Simulation summary

crystal, case, method, remark, "energy of the transition state less that on the clean surface, both relative to the gas [eV]"
reaction Ru(CH2CHCH2)2(cod)* → Ru(CH2CHCH2)2* + cod* on Ru(0001) precovered with 7.5 CO per nm², "1.59 nm² cell, cod: 1,5-cyclooctadiene", rev-vdW-DF2, "this method missed its lab check on clean surfaces' barriers; only an estimate, as no saddle converged; the clean surface's value is doubtful", 0.57